[r²SCAN] TiHfZrSr3O9 (Amm2) (remark: doubtful: the cell and its end members may not have kept one structure): energy of mixing from Sr3ZrTi2O9 and Sr3ZrHf2O9 in the Cmmm structure = 0.202 meV/atom